DFT results

* Al (space group Fm-3m), free-standing 0.69 nm thick (111) film, 3 atomic layers, with 7.3 O atoms/nm² adsorbed in an ordered layer on the top face: PBEsol on rescaled r2SCAN geometries (remark: not checked against measurements) [E(slab + n O) − E(slab) − (n/2) E(O2)]/n without ZPE -4.70 eV
* niobium arsenide (space group I41md, #109), freestanding 0.59-nm-thick (001)-oriented thin film, 4 atomic layers thick, inequivalent surfaces, Nb-terminated top covered by an ordered oxygen overlayer at 8.3 atoms nm⁻²: PBEsol on rescaled r2SCAN geometries (remark: not checked against measurements) [E(slab + n O) − E(slab) − (n/2) E(O2)]/n without ZPE -4.25 eV
* rhodium metal (space group Fm-3m, #225), freestanding 1.1-nm-thick (111)-oriented thin film, 5 layers of atoms, upper face decorated with ordered oxygen adatoms at an areal density of 8 nm⁻²: RPBE on rescaled r2SCAN geometries (remark: not checked against measurements) [E(slab + n O) − E(slab) − (n/2) E(O2)]/n without ZPE -1.59 eV
* titanium mononitride (space group Fm-3m, #225), freestanding 0.64-nm-thick (100)-oriented thin film, 3 layers of atoms, upper face decorated with ordered oxygen adatoms at an areal density of 5.6 nm⁻²: PBEsol on rescaled r2SCAN geometries (remark: not checked against measurements; partly reconstructed from the ideal cut) [E(slab + n O) − E(slab) − (n/2) E(O2)]/n without ZPE -2.35 eV
* scandium trialuminide (space group Pm-3m, #221), freestanding 1.18-nm-thick (111)-oriented thin film, 5 layers of atoms, upper face decorated with ordered oxygen adatoms at an areal density of 3.5 nm⁻²: PBEsol on rescaled r2SCAN geometries (remark: not checked against measurements) [E(slab + n O) − E(slab) − (n/2) E(O2)]/n without ZPE -4.65 eV
* copper (space group Fm-3m, #225), freestanding 0.76-nm-thick (110)-oriented thin film, 6 layers of atoms, upper face decorated with ordered oxygen adatoms at an areal density of 5.5 nm⁻²: RPBE on rescaled r2SCAN geometries (remark: not checked against measurements) [E(slab + n O) − E(slab) − (n/2) E(O2)]/n without ZPE -1.27 eV
* MoSi2 (space group I4/mmm), free-standing 1.17 nm thick (001) film, 9 atomic layers, both faces Si-terminated and cut 1.29 Å above the next Mo layer, with 9.7 O atoms/nm² adsorbed in an ordered layer on the top face: PBEsol on rescaled r2SCAN geometries (remark: not checked against measurements; partly reconstructed from the ideal cut) [E(slab + n O) − E(slab) − (n/2) E(O2)]/n without ZPE -3.04 eV
* iridium (space group Fm-3m, #225), freestanding 1.09-nm-thick (110)-oriented thin film, 8 layers of atoms, upper face decorated with ordered oxygen adatoms at an areal density of 9.5 nm⁻²: r²SCAN (remark: not checked against measurements; for the clean film: magnetic here, unlike the bulk, perhaps spuriously) [E(slab + n O) − E(slab) − (n/2) E(O2)]/n without ZPE -1.91 eV
* cobalt aluminide (space group Pm-3m, #221), freestanding 0.8-nm-thick (110)-oriented thin film, 4 layers of atoms, upper face decorated with ordered oxygen adatoms at an areal density of 8.9 nm⁻²: GGA-PBEsol (remark: not checked against measurements) [E(slab + n O) − E(slab) − (n/2) E(O2)]/n without ZPE -3.39 eV
* ruthenium metal (space group P63/mmc, #194), freestanding 1.17-nm-thick (10-10)-oriented thin film, 10-layer slab, Ru-terminated on both sides with an as-cut outer interlayer spacing of 0.78 Å, ordered O adlayer on the top surface at 8.7 atoms/nm²: PBEsol on rescaled r2SCAN geometries (remark: not checked against measurements) [E(slab + n O) − E(slab) − (n/2) E(O2)]/n without ZPE -2.76 eV
* nickel monoaluminide (space group Pm-3m, #221), freestanding 0.72-nm-thick (100)-oriented thin film, thickness 5 atomic layers, two Al-terminated surfaces, plus an ordered top-side O adlayer, areal density 6.1 at./nm²: PBEsol on rescaled r2SCAN geometries (remark: not checked against measurements) [E(slab + n O) − E(slab) − (n/2) E(O2)]/n without ZPE -3.84 eV
* nickel monosilicide (space group Pnma, #62), freestanding 1.84-nm-thick (010)-oriented thin film, 11 layers of atoms, upper face decorated with ordered oxygen adatoms at an areal density of 3.5 nm⁻²: r²SCAN (remark: not checked against measurements) [E(slab + n O) − E(slab) − (n/2) E(O2)]/n without ZPE -3.74 eV